Calculated properties

Crystal; Symmetry; Case; Theory; Result
LaAgSi; I41md; lattice fixed to that of LaZnSi; DFT-r2SCAN; density of states within about 0.2 eV of the Fermi level 0.654 states/eV per atom
ZrTa5; Cmmm; -; DFT-HSE06; density of states within about 0.2 eV of the Fermi level 1.159 states/eV per atom
BaCu4As2; Cmmm; +1.2% biaxial strain in the (100) plane; HSE12s+SOC; "density of states within about 0.2 eV of the Fermi level 0.274 states/eV per atom; mean in-plane stress, positive in tension 1.500 GPa"
ordered WSi0.5Ge0.5; Pmmm; lattice fixed to that of Ti2SiGe; vdW-DF-cx; "density of states within about 0.2 eV of the Fermi level 0.788 states/eV per atom; mean Fermi velocity 5.148 10⁵ m/s"